Bi4Te3Se3 [No. 160], temperature: 600, bands: hse06, doping: 19
functional: Boltzmann transport at a constant relaxation time (r2SCAN's bands fitted to HSE06's, with spin-orbit coupling)
Seebeck coefficient at 600 K and an electron concentration of 10¹⁹ cm⁻³ in the constant relaxation time approximation: -108 μV/K
conductivity effective mass m*c for 10¹⁹ cm⁻³ n-type doping at 600 K: 0.44 m₀
n-type complexity factor Nv*K* at 600 K and n = 10¹⁹ cm⁻³: 1.0
power factor S²σ at optimal electron doping at 600 K for a relaxation time of 10 fs: 9.9 μW/(cm K²)
maximum n-type power factor along the best axis at 600 K (τ = 10 fs): 18.7 μW/(cm K²)
n-type power factor anisotropy at 600 K (best-axis peak over worst-axis value at the same doping): 1.1

spinel magnesium indium sulfide, temperature: 600, doping: 19
functional: a constant relaxation time in r2SCAN with spin-orbit coupling
Seebeck coefficient at 600 K and an electron concentration of 10¹⁹ cm⁻³ in the constant relaxation time approximation: -364 μV/K
p-type Seebeck coefficient S (10¹⁹ cm⁻³, 600 K, CRTA): 636 μV/K

Cu2BeSiTe4 [No. 121], temperature: 600, bands: hse06, doping: 19
functional: Boltzmann transport at a constant relaxation time (r2SCAN's bands fitted to HSE06's, with spin-orbit coupling)
Seebeck coefficient at 600 K and an electron concentration of 10¹⁹ cm⁻³ in the constant relaxation time approximation: -295 μV/K
conductivity effective mass m*c for 10¹⁹ cm⁻³ n-type doping at 600 K: 0.33 m₀
n-type complexity factor Nv*K* at 600 K and n = 10¹⁹ cm⁻³: 1.8
power factor S²σ at optimal electron doping at 600 K for a relaxation time of 10 fs: 14.1 μW/(cm K²)
maximum n-type power factor along the best axis at 600 K (τ = 10 fs): 23.0 μW/(cm K²)
n-type power factor anisotropy at 600 K (best-axis peak over worst-axis value at the same doping): 18.2

Cu2InGaSeS3 [No. 1], temperature: 600, bands: hse06, doping: 19
functional: Boltzmann transport at a constant relaxation time (r2SCAN's bands fitted to HSE06's, with spin-orbit coupling)
Seebeck coefficient at 600 K and an electron concentration of 10¹⁹ cm⁻³ in the constant relaxation time approximation: -169 μV/K
conductivity effective mass m*c for 10¹⁹ cm⁻³ n-type doping at 600 K: 0.19 m₀
n-type complexity factor Nv*K* at 600 K and n = 10¹⁹ cm⁻³: 0.8
power factor S²σ at optimal electron doping at 600 K for a relaxation time of 10 fs: 4.3 μW/(cm K²)
maximum n-type power factor along the best axis at 600 K (τ = 10 fs): 4.4 μW/(cm K²)
n-type power factor anisotropy at 600 K (best-axis peak over worst-axis value at the same doping): 1.1

BiInSe3 [No. 160], temperature: 600, bands: hse06, doping: 19
functional: Boltzmann transport at a constant relaxation time (r2SCAN's bands fitted to HSE06's, with spin-orbit coupling)
Seebeck coefficient at 600 K and an electron concentration of 10¹⁹ cm⁻³ in the constant relaxation time approximation: -233 μV/K
conductivity effective mass m*c for 10¹⁹ cm⁻³ n-type doping at 600 K: 0.34 m₀
n-type complexity factor Nv*K* at 600 K and n = 10¹⁹ cm⁻³: 0.8
power factor S²σ at optimal electron doping at 600 K for a relaxation time of 10 fs: 7.6 μW/(cm K²)
maximum n-type power factor along the best axis at 600 K (τ = 10 fs): 18.4 μW/(cm K²)
n-type power factor anisotropy at 600 K (best-axis peak over worst-axis value at the same doping): 1.0

SnGeSe2 [Pmc21], temperature: 600, bands: hse06, doping: 19
functional: Boltzmann transport at a constant relaxation time (r2SCAN's bands fitted to HSE06's, with spin-orbit coupling)
Seebeck coefficient at 600 K and an electron concentration of 10¹⁹ cm⁻³ in the constant relaxation time approximation: -370 μV/K
conductivity effective mass m*c for 10¹⁹ cm⁻³ n-type doping at 600 K: 0.39 m₀
n-type complexity factor Nv*K* at 600 K and n = 10¹⁹ cm⁻³: 3.5
power factor S²σ at optimal electron doping at 600 K for a relaxation time of 10 fs: 39.6 μW/(cm K²)
maximum n-type power factor along the best axis at 600 K (τ = 10 fs): 71.7 μW/(cm K²)
n-type power factor anisotropy at 600 K (best-axis peak over worst-axis value at the same doping): 2.8

CaZn2P2 [No. 164], temperature: 600, bands: hse06, doping: 19
functional: Boltzmann transport at a constant relaxation time (r2SCAN's bands fitted to HSE06's, with spin-orbit coupling)
Seebeck coefficient at 600 K and an electron concentration of 10¹⁹ cm⁻³ in the constant relaxation time approximation: -413 μV/K
conductivity effective mass m*c for 10¹⁹ cm⁻³ n-type doping at 600 K: 0.34 m₀
n-type complexity factor Nv*K* at 600 K and n = 10¹⁹ cm⁻³: 6.9
power factor S²σ at optimal electron doping at 600 K for a relaxation time of 10 fs: 48.5 μW/(cm K²)
maximum n-type power factor along the best axis at 600 K (τ = 10 fs): 69.5 μW/(cm K²)
n-type power factor anisotropy at 600 K (best-axis peak over worst-axis value at the same doping): 10.4

Sb2Te2S [No. 166], temperature: 600, bands: hse06, doping: 19
functional: Boltzmann transport at a constant relaxation time (r2SCAN's bands fitted to HSE06's, with spin-orbit coupling)
Seebeck coefficient at 600 K and an electron concentration of 10¹⁹ cm⁻³ in the constant relaxation time approximation: -267 μV/K
conductivity effective mass m*c for 10¹⁹ cm⁻³ n-type doping at 600 K: 0.20 m₀
n-type complexity factor Nv*K* at 600 K and n = 10¹⁹ cm⁻³: 3.0
power factor S²σ at optimal electron doping at 600 K for a relaxation time of 10 fs: 26.6 μW/(cm K²)
maximum n-type power factor along the best axis at 600 K (τ = 10 fs): 56.0 μW/(cm K²)
n-type power factor anisotropy at 600 K (best-axis peak over worst-axis value at the same doping): 1.1

InGa3Te4 [No. 186], temperature: 600, bands: hse06, doping: 19
functional: Boltzmann transport at a constant relaxation time (r2SCAN's bands fitted to HSE06's, with spin-orbit coupling)
Seebeck coefficient at 600 K and an electron concentration of 10¹⁹ cm⁻³ in the constant relaxation time approximation: -325 μV/K
conductivity effective mass m*c for 10¹⁹ cm⁻³ n-type doping at 600 K: 0.32 m₀
n-type complexity factor Nv*K* at 600 K and n = 10¹⁹ cm⁻³: 2.7
power factor S²σ at optimal electron doping at 600 K for a relaxation time of 10 fs: 17.4 μW/(cm K²)
maximum n-type power factor along the best axis at 600 K (τ = 10 fs): 22.9 μW/(cm K²)
n-type power factor anisotropy at 600 K (best-axis peak over worst-axis value at the same doping): 3.6

BaGa2As2 [No. 10], temperature: 600, doping: 19
functional: a constant relaxation time in r2SCAN with spin-orbit coupling
Seebeck coefficient at 600 K and an electron concentration of 10¹⁹ cm⁻³ in the constant relaxation time approximation: -295 μV/K
p-type Seebeck coefficient S (10¹⁹ cm⁻³, 600 K, CRTA): 226 μV/K

SrBi2Te4 [No. 166], temperature: 600, bands: hse06, doping: 19
functional: Boltzmann transport at a constant relaxation time (r2SCAN's bands fitted to HSE06's, with spin-orbit coupling)
Seebeck coefficient at 600 K and an electron concentration of 10¹⁹ cm⁻³ in the constant relaxation time approximation: -218 μV/K
conductivity effective mass m*c for 10¹⁹ cm⁻³ n-type doping at 600 K: 0.31 m₀
n-type complexity factor Nv*K* at 600 K and n = 10¹⁹ cm⁻³: 0.8
power factor S²σ at optimal electron doping at 600 K for a relaxation time of 10 fs: 5.3 μW/(cm K²)
maximum n-type power factor along the best axis at 600 K (τ = 10 fs): 7.9 μW/(cm K²)
n-type power factor anisotropy at 600 K (best-axis peak over worst-axis value at the same doping): 74.4

tetradymite Bi2Te2S, temperature: 600, bands: hse06, doping: 19
functional: Boltzmann transport at a constant relaxation time (r2SCAN's bands fitted to HSE06's, with spin-orbit coupling)
Seebeck coefficient at 600 K and an electron concentration of 10¹⁹ cm⁻³ in the constant relaxation time approximation: -173 μV/K
conductivity effective mass m*c for 10¹⁹ cm⁻³ n-type doping at 600 K: 0.16 m₀
n-type complexity factor Nv*K* at 600 K and n = 10¹⁹ cm⁻³: 1.4
power factor S²σ at optimal electron doping at 600 K for a relaxation time of 10 fs: 6.8 μW/(cm K²)
maximum n-type power factor along the best axis at 600 K (τ = 10 fs): 10.1 μW/(cm K²)
n-type power factor anisotropy at 600 K (best-axis peak over worst-axis value at the same doping): 36.2

Cu2TiSe3 [No. 12], temperature: 600, bands: hse06, doping: 19
functional: Boltzmann transport at a constant relaxation time (r2SCAN's bands fitted to HSE06's, with spin-orbit coupling)
Seebeck coefficient at 600 K and an electron concentration of 10¹⁹ cm⁻³ in the constant relaxation time approximation: -442 μV/K
conductivity effective mass m*c for 10¹⁹ cm⁻³ n-type doping at 600 K: 1.09 m₀
n-type complexity factor Nv*K* at 600 K and n = 10¹⁹ cm⁻³: 1.7
power factor S²σ at optimal electron doping at 600 K for a relaxation time of 10 fs: 18.1 μW/(cm K²)
maximum n-type power factor along the best axis at 600 K (τ = 10 fs): 37.0 μW/(cm K²)
n-type power factor anisotropy at 600 K (best-axis peak over worst-axis value at the same doping): 10.0